First-principles data

compound  space group  system  theory  result
Co  P6₃/mmc, No. 194  cleavage fracture on a (0001) plane decorated with Se_Co substitutional defects, 4.78 Se atoms/nm² (1 per 4 primitive surface cells), charge-neutral supercell, cleaved between atomic layers 1.98 Å apart  GGA-PBEsol  decohesion stress at 0.25 Å opening without atomic relaxation 22.2 GPa; decohesion stress at 0.45 Å opening without atomic relaxation 26.8 GPa; decohesion stress at 0.51 Å opening without atomic relaxation 27.2 GPa; decohesion stress at 0.65 Å opening without atomic relaxation 26.2 GPa; decohesion stress at 0.9 Å opening without atomic relaxation 22.0 GPa; decohesion stress at 1.4 Å opening without atomic relaxation 12.9 GPa
Cu  Fm-3m, No. 225  cleavage fracture on a (111) plane decorated with Y_Cu substitutional defects, 4.52 Y atoms/nm² (1 per 4 primitive surface cells), charge-neutral supercell, cleaved between atomic layers 2.06 Å apart  r2SCAN meta-GGA  decohesion stress at 0.25 Å opening without atomic relaxation 8.12 GPa; decohesion stress at 0.45 Å opening without atomic relaxation 10.3 GPa; decohesion stress at 0.58 Å opening without atomic relaxation 10.5 GPa; decohesion stress at 0.65 Å opening without atomic relaxation 10.5 GPa; decohesion stress at 0.9 Å opening without atomic relaxation 9.71 GPa; decohesion stress at 1.4 Å opening without atomic relaxation 7.24 GPa